Calculated properties

r2SCAN predicts that Sc2RuNi [No. 225] has a cell volume per atom of 16.0 Å^3/atom.

SG4 predicts that Ti4TaV3C4 [R3m] has a cell volume per atom of 12.1 Å^3/atom.